According to GGA-PBE, a (0 0 1) slab of zinc tungstate in P2/c (10.0 Å film) has an EA of 4.45 eV.
According to PW91, neutral C_i in ordered Ge0.2Si0.8C in I-4m2 (50-atom cell, from the pure elements) (remark: doubtful: it includes the strain energy of another functional's geometry) has an E_f of 6.16 eV.
According to r²SCAN, the (11-20) surface of B2NP in P3m1 (8.6 Å film) (remark: doubtful: it includes the strain energy of another functional's geometry) has a γ_surf of -0.12 J/m2.
According to GGA-PBEsol, a (11-20) slab of ordered In0.8Al0.2P in R3m (4.1 Å film) (remark: doubtful: it includes the strain energy of another functional's geometry) has a γ_surf of 0.58 J/m2.
According to GGA-PBEsol, a (1 1 0) slab of NiPtSi in F-43m (5.8 Å film) has an average nearest-neighbor distance ⟨dNN⟩ of 2.332 angstrom, an extent of the slab's atomic coordinates along the surface normal of 3.898 angstrom and a separation of the closest pair of atoms of 2.307 angstrom.
According to HSE06@PBE, the (100) surface of Ge2Si3 in C2/m (11.4 Å film, hydrogen-capped) has a calculated minimum direct energy gap of 1.736 eV.
According to GGA-PBEsol, a (1 0 0) slab of o-hafnium oxide in Pca21 (7.8 Å film) has an average nearest-neighbor distance ⟨dNN⟩ of 1.996 angstrom, an extent of the slab's atomic coordinates along the surface normal of 6.936 angstrom and a separation of the closest pair of atoms of 1.919 angstrom.
At the SCAN level, a sheet of SnPS3 in R-3 (1 layer) (remark: doubtful: it includes the strain energy of another functional's geometry) shows a ΔHf of -0.35 eV per atom.
At the r²SCAN level, the (11-20) surface of PdSe in P63/mmc (3.8 Å film) shows a N(E) within ~0.2 eV of EF of 0.897 states/eV per atom.
According to PBE+rVV10L, a (1 1 0) slab of rock-salt sodium chloride (14.1 Å film) has an EA of 2.05 eV. Experiment gives NaCl (rock salt, Fm-3m) an electron affinity of 0.5 eV (single crystal, from lowering of Na work function at Na colloids in NaCl, photoconductivity versus photoemission threshold).
According to GGA-PBE, a (0 0 1) slab of ruthenium in Fm-3m (7.5 Å film) has a WF of 4.91 eV. Experiment gives Ru (P63/mmc) a work function of 5.44 eV (single crystal, (001) face).
According to GGA-PBEsol, the (100) surface of LaNi2SnSi in I4mm (8.5 Å film) has a WF of 3.66 eV.